First-principles data

When K2MnFeCl6 (space group I4/m) is calculated with r2SCAN+U, the μ_0M_s is 0.047 T.
When WFe3Al2 (space group P4/mmm) is calculated with r²SCAN, the N_5d(E$_{F}$) of W in states/(eV·W atom) is 0.39, the N_3d(E$_{F}$) of Fe in states/(eV·Fe atom) is 0.69 and the N_3p(E$_{F}$) of Al in states/(eV·Al atom) is 0.14.
We ran r²SCAN on monoclinic Bi$_{2}$AuPd$_{8}$ (space group C2/m) and found that its N_4d(E$_{F}$) of Pd in states/(eV·Pd atom) is 0.34, its N_5d(E$_{F}$) of Au in states/(eV·Au atom) is 0.16, its N_6s(E$_{F}$) of Bi in states/(eV·Bi atom) is 0.082 and its N_6p(E$_{F}$) of Bi in states/(eV·Bi atom) is 0.42.
We ran r²SCAN on YOF (space group P21/c) and found that its effective mass of electrons at an angle of 25° to the crystallographic a axis is 0.53 m0, its m$_{e}$* along b is 0.53 m0 and its effective electron mass at 25° to the ab-plane normal is 0.63 m0.
We ran HSE06 on TlBa2NpF8 (space group I-4m2) and found that its calculated minimum direct band gap is 3.33 eV.
When FeIrAs6 (space group C2/m) is calculated with r²SCAN, the per-atom electron population of the occupied Fe(3d) states is 6.9, the E$_{F}$-referenced center of mass of the occupied Fe 3d partial DOS is -1.95 eV, the per-atom electron population of the occupied Ir(5d) states is 7.9, the E$_{F}$-referenced center of mass of the occupied Ir 5d partial DOS is -3.23 eV, the per-atom electron population of the occupied As(4s) states is 1.7 and the E$_{F}$-referenced center of mass of the occupied As 4s partial DOS is -11.10 eV.
We ran r²SCAN on hexagonal Rh$_{6}$WTi (space group P-6m2) and found that its avg. Im ε$_{inter}$ for λ from 800 to 2500 nm is 39.
When orthorhombic Ta$_{2}$RuO$_{7}$F (space group Cmmm) is calculated with r²SCAN, the compression modulus is 240 GPa.
When rhombohedral PuCsTe$_{2}$ (space group R-3m) is calculated with r2SCAN+rVV10, the per-atom electron population of the occupied Cs(5p) states is 6.0, the mean energy of the filled cesium 5p states measured from the valence band edge is -9.40 eV, the per-atom electron population of the occupied Pu(6d) states is 2.0, the per-atom electron population of the occupied Pu(5f) states is 5.3, the mean energy of the filled plutonium 5f states measured from the valence band edge is -1.23 eV and the per-atom electron population of the occupied Te(5s) states is 1.7.
When TlFeO3 (space group Pnma) is calculated with r2SCAN+U, the first-order pressure coefficient of the electronic gap is 8.9 meV/GPa, the calculated volume deformation potential of the band gap a$_{V}$ is -1.61 eV, the calculated dE_g^dir/d ln V is -1.43 eV, the logarithmic derivative of the magnetic moment with respect to volume is 0.09 and the bulk modulus is 180 GPa.
We ran r²SCAN on Mg5ZnGa2 (space group P63/mmc) and found that its L* value is 90, its color coordinate a* is -2, its CIE 1976 b* coordinate is -2 and its CIELAB chroma is 3.
We ran r²SCAN on tetragonal FeMnLaP$_{2}$ (space group I-4m2) and found that its plasma energy is 1.51 eV, its Fermi velocity v$_{F}$ (rms) is 2.00 ×10⁵ m/s, its resistivity–mean free path product (ρλ) is 45.6 ×10⁻¹⁶ Ω m², its ω$_{p}$,min is 1.31 eV, its ω$_{p}$,max is 1.61 eV and its ρλ along the most favorable axis is 42.3 ×10⁻¹⁶ Ω m².